* Ti2WMoSi4 (space group Pmm2, #25), Sb dopant on a Si site (SbSi) (next to 2 Mo, 6 Si, 3 Ti and 1 W), 25% Sb substitution: r²SCAN cell length a 3.248 angstrom, unit-cell parameter b 7.641 angstrom, length of lattice vector c 5.153 angstrom, ⟨d_NN⟩ (dopant site, 12-fold coordination) 2.939 angstrom, per-atom volume change ΔV/V_0 9.224 %